compound, system, theory, remark, average bond length of 2-fold coordinated surface O [Å], average q_Bader of surface O bound to 2 cations [e], average bond length of 3-fold coordinated surface O [Å], average q_Bader of surface O bound to 3 cations [e]
a free-standing (-101) film of 8 cation layers cut from monoclinic (P21/c) Hf0.5Zr0.5O2, "Hf and Zr in alternate planes, at +1.5% biaxial strain, bare", r2SCAN+rVV10, not checked against measurements, 2.00, -1.29, 2.11, -1.31